{"compound": "bare W(100) surface", "system": "one impact of a neutral 25 eV He atom, incidence along the surface normal, impact parameter 0.55 Å with respect to first-layer W and 1.49 Å with respect to W at 1.5 Å depth, surface temperature 0 K, depth counted downward from the top host atom", "method": "r2SCAN molecular dynamics", "remark": "one trajectory, not a mean", "depth of the incident particle at 0.4 fs [Å]": -3.47, "depth of the incident particle at 2.2 fs [Å]": -2.82, "depth of the incident particle at 4.1 fs [Å]": -2.17, "depth of the incident particle at 6 fs [Å]": -1.52, "depth of the incident particle at 8.5 fs [Å]": -0.83, "depth of the incident particle at 11.1 fs [Å]": -0.86}
{"compound": "bare Ru(0001) surface", "system": "one impact of a neutral 5 eV H atom, incidence along the surface normal, impact parameter 0.77 Å with respect to first-layer Ru and 1.30 Å with respect to Ru at 2.0 Å depth, surface temperature 0 K, depth counted downward from the top host atom", "method": "r2SCAN molecular dynamics", "remark": "one trajectory, not a mean; leaves out the loss to the electrons, which may be larger", "depth of the incident particle at 0.3 fs [Å]": -2.71, "depth of the incident particle at 2.1 fs [Å]": -2.08, "depth of the incident particle at 3.8 fs [Å]": -1.44, "depth of the incident particle at 6 fs [Å]": -0.75, "depth of the incident particle at 8.1 fs [Å]": -0.60, "depth of the incident particle at 9.8 fs [Å]": -0.61}